Compound & Symmetry & Case & Theory & Result \\
\hline
Ga5AlP2Sb4 & P3m1 & - & r2SCAN50 & average volume per atom 25.2 Å^3/atom \\
Li2AuSi & F-43m & on the lattice of Li2AuGe & r2SCAN meta-GGA & electron-phonon interaction constant lambda 0.592; electronic mean free path ℓ at 300 K 7.543 nm \\
Au3GeBi2 & I4/mmm & - & r2SCAN+SOC & average volume per atom 23.5 Å^3/atom \\
V3Hg & Pm-3n & - & DFT (PBEsol) & electronic DOS in a window of about ±0.2 eV centered on the Fermi energy 1.566 states/eV per atom; spin polarization P close to the Fermi level -11.57 %; Hill-averaged shear modulus GH 52.79 GPa; aggregate Young's modulus Y (VRH) 144.3 GPa; C11 313.8 GPa; C12 114.0 GPa \\